Sc3O2F5 (Pnma), at 600 kelvin | DFT-r2SCAN | lattice thermal conductivity: 2.7 W/(m K) | isotopically pure lattice thermal conductivity: 2.7 W/(m K) | lattice thermal conductivity in 100 nm grains: 2.6 W/(m K) | lattice thermal diffusivity: 0.75 mm²/s | isochoric heat capacity: 3.64 MJ/(m³ K) | heat capacity weighted anharmonic linewidth percent of frequency: 5.1
K2TiSi3O9 (R3) | DFT-r2SCAN (remark: signs depend on the cell's orientation) | piezoelectric strain coefficient (d11): -4.2 pC/N | piezoelectric strain coefficient (d14): -2.1 pC/N | piezoelectric strain coefficient (d15): 5.0 pC/N | piezoelectric strain coefficient (d22): -1.7 pC/N | piezoelectric strain coefficient (d31): 3.8 pC/N | piezoelectric strain coefficient (d33): -6.7 pC/N
Gd3Lu13O24 (C2) | r²SCAN and HSE06 | electronic permittivity: 3.66 | ionic permittivity: 9.11 | refractive index: 1.91 | birefringence: 0.002 | reflectance below the gap: 0.098 | electronic polarisability: 63.8 Å³ per formula unit
NiTe (nickel(II) telluride) (R-3m) | r²SCAN+rVV10 | vibrational free energy (50 K): 28 meV/atom | vibrational free energy (100 K): 23 meV/atom | vibrational free energy (200 K): 1 meV/atom | vibrational free energy (298 K): -32 meV/atom | vibrational free energy (600 K): -175 meV/atom | vibrational free energy (1000 K): -425 meV/atom